Task: estimate the LDA result for a neutral Pb vacancy (VPb) in RbPbAs in P6<sub>3</sub>mc (relative to the pure elements, supercell of 24 atoms) (remark: doubtful: it includes the strain energy of another functional's geometry).
Answer: E<sub>form</sub> 2.4 eV

Q: What does PBEsol give for a neutral Cs vacancy (6-fold site) in Cs3GeF7 in P4/mbm (44-atom cell, from the pure elements)?
A: The E<sub>form</sub> is 5.7 eV.

Task: estimate the PBEsol result for a neutral W-on-Mo antisite defect (WMo) (site 1 of 3) in NbWMo<sub>6</sub> in P4/mmm (relative to the pure elements, supercell of 32 atoms).
Answer: E<sub>form</sub> 0.0 eV

Q: What does vdW-DF3-opt2 give for a neutral Zn vacancy (VZn) in Sc<sub>4</sub>AgZn<sub>2</sub>Al in R-3m (relative to the pure elements, supercell of 32 atoms) (remark: doubtful: it includes the strain energy of another functional's geometry)?
A: The E<sub>form</sub> is 1.7 eV.

Task: estimate the r2SCAN result for a neutral C interstitial (C<sub>i</sub>) in ZrBi in P2<sub>1</sub>3 (zirconium-rich, 32 atoms/cell).
Answer: E<sub>form</sub> 1.3 eV

Q: What does SevenNet-l3i5 (machine-learned potential) give for a neutral Ca vacancy (VCa) in Ca<sub>2</sub>Pt<sub>4</sub>Ga<sub>3</sub>Al in P-4m2 (relative to the pure elements, supercell of 30 atoms)?
A: The E<sub>form</sub> is 2.8 eV.

Q: What does HSE06 give for a neutral Sb-on-In antisite in InAl3P2Sb2 in P3m1 (32-atom cell, from the pure elements) (remark: doubtful: it includes the strain energy of another functional's geometry)?
A: The E<sub>form</sub> is 2.3 eV.

Task: estimate the PBEsol result for a neutral Bi vacancy (site 2 of 2) in Rb3KNa2Bi2 in P3m1 (32-atom cell, from the pure elements) (remark: doubtful).
Answer: E<sub>form</sub> 2.3 eV

Task: estimate the PBEsol result for a neutral Li vacancy (VLi) in Na<sub>2</sub>LiIrCl<sub>6</sub> in R3 (relative to the pure elements, supercell of 40 atoms).
Answer: E<sub>form</sub> 3.4 eV

Task: estimate the PBEsol result for a neutral In vacancy (VIn) (site 1 of 2) in RbYIn<sub>2</sub>Cl<sub>6</sub> in R3 (relative to the pure elements, supercell of 30 atoms).
Answer: E<sub>form</sub> 1.3 eV

Task: estimate the r2SCAN result for a neutral Ga vacancy (VGa) (site 4 of 6) in Ga<sub>6</sub>AlP<sub>6</sub>As in R3m (relative to the pure elements, supercell of 42 atoms) (remark: doubtful).
Answer: E<sub>form</sub> 3.7 eV

Q: What does r2SCAN+SOC give for a neutral Ag-on-Ga antisite defect (AgGa) (site 1 of 3) in Sr<sub>3</sub>Ag<sub>2</sub>Ga<sub>7</sub> in C2/m (relative to the pure elements, supercell of 36 atoms) (remark: doubtful: it includes the strain energy of another functional's geometry)?
A: The E<sub>form</sub> is 0.4 eV.

Task: estimate the PET-OMat-S (machine-learned potential) result for a neutral Nb vacancy (VNb) (site 1 of 3) in Nb<sub>5</sub>Ir<sub>4</sub>Zn in P4/mmm (relative to the pure elements, supercell of 40 atoms).
Answer: E<sub>form</sub> 2.4 eV

Task: estimate the PBEsol result for a neutral Bi-on-As antisite (5-fold site) in Ba2Ag4BiAs3 in P-4m2 (30-atom cell, from the pure elements).
Answer: E<sub>form</sub> 0.5 eV

Q: What does r2SCAN give for a neutral Ta-on-W antisite defect (TaW) (8-fold site) in TaW<sub>2</sub>Mo in P4mm (relative to the pure elements, supercell of 32 atoms)?
A: The E<sub>form</sub> is -0.2 eV.

Q: What does r2SCAN give for the neutral S self-interstitial (S<sub>i</sub>) in CdZn<sub>5</sub>S<sub>6</sub> in R3 (relative to the pure elements, supercell of 24 atoms)?
A: The E<sub>form</sub> is 1.7 eV.

Task: estimate the r2SCAN result for a neutral Ga vacancy (site 2 of 2) in Ga2AlN3 in P31m (36-atom cell, from the pure elements).
Answer: E<sub>form</sub> 7.4 eV

Q: What does PBEsol give for a neutral Ge vacancy (VGe) in Mg<sub>2</sub>Rh<sub>3</sub>Ge<sub>2</sub> in R-3m (relative to the pure elements, supercell of 28 atoms)?
A: The E<sub>form</sub> is 3.1 eV.

Q: What does r2SCAN+SOC give for a neutral Sn vacancy (VSn) (next to 3 Au and 3 Cu) in AuCuIn<sub>2</sub>Sn<sub>4</sub> in P3m1 (relative to the pure elements, supercell of 32 atoms) (remark: doubtful)?
A: The E<sub>form</sub> is 1.1 eV.

Q: What does r2SCAN give for a neutral In vacancy (VIn) (site 2 of 2) in ordered In<sub>0.6</sub>Al<sub>0.4</sub>N in R-3m (relative to the pure elements, supercell of 40 atoms)?
A: The E<sub>form</sub> is 4.3 eV.

Task: estimate the HSE06 result for a neutral Pd vacancy in BaCa3Pd in I4mm (25-atom cell, from the pure elements) (remark: doubtful: it includes the strain energy of another functional's geometry).
Answer: E<sub>form</sub> 1.8 eV

Task: estimate the r2SCAN result for a neutral Ti-on-In antisite defect (TiIn) in ordered Hf<sub>4.5</sub>Ti<sub>0.5</sub>In in P4/mmm (relative to the pure elements, supercell of 24 atoms).
Answer: E<sub>form</sub> 1.3 eV

Task: estimate the HSE06 result for a neutral C vacancy (next to 6 W) in Ta3W3C2N4 in P3m1 (48-atom cell, from the pure elements) (remark: doubtful: it includes the strain energy of another functional's geometry).
Answer: E<sub>form</sub> 2.2 eV

Q: What does r2SCAN+D3(BJ) give for a neutral Mg-on-Sn antisite defect (MgSn) in MgSc<sub>2</sub>Sn in P4/mmm (relative to the pure elements, supercell of 32 atoms)?
A: The E<sub>form</sub> is 1.9 eV.

Task: estimate the SevenNet-0 (machine-learned potential) result for a neutral W vacancy (VW) (site 3 of 6) in ZrTaW<sub>14</sub> in Cmmm (relative to the pure elements, supercell of 32 atoms).
Answer: E<sub>form</sub> 2.2 eV

Task: estimate the LDA result for a neutral W vacancy (VW) (site 3 of 3) in W<sub>2</sub>MoN<sub>3</sub> in P1 (relative to the pure elements, supercell of 36 atoms) (remark: doubtful: it includes the strain energy of another functional's geometry).
Answer: E<sub>form</sub> -1.0 eV

Q: What does PBEsol give for a neutral Ti-on-Nb antisite defect (TiNb) in TiNbZn<sub>4</sub> in F-43m (relative to the pure elements, supercell of 24 atoms)?
A: The E<sub>form</sub> is -0.2 eV.

Q: What does PBEsol+D3(BJ) give for a neutral In interstitial in In5GaAs3Sb3 in P3m1 (36-atom cell, from the pure elements) (remark: doubtful: it includes the strain energy of another functional's geometry)?
A: The E<sub>form</sub> is 1.2 eV.

Q: What does PET-OMat-S (machine-learned potential) give for a neutral Hf vacancy (VHf) (14-fold site) in Hf<sub>2</sub>Pd<sub>2</sub>Cu<sub>2</sub>InGa in P-4m2 (relative to the pure elements, supercell of 32 atoms)?
A: The E<sub>form</sub> is 1.7 eV.

Q: What does MS-PBEl give for a neutral S vacancy (VS) in La<sub>3</sub>Sb<sub>2</sub>S in P-3m1 (relative to the pure elements, supercell of 24 atoms) (remark: doubtful: it includes the strain energy of another functional's geometry)?
A: The E<sub>form</sub> is 4.7 eV.

Task: estimate the PBEsol result for a neutral P-on-Cu antisite defect (PCu) in LaCu<sub>4</sub>P<sub>3</sub> in P4/mmm (relative to the pure elements, supercell of 32 atoms).
Answer: E<sub>form</sub> 1.4 eV

Task: estimate the HSE06 result for a neutral Ge vacancy (VGe) in Ta<sub>2</sub>Ge in I4/mcm (tantalum-rich, 24 atoms/cell) (remark: doubtful: it includes the strain energy of another functional's geometry).
Answer: E<sub>form</sub> 1.3 eV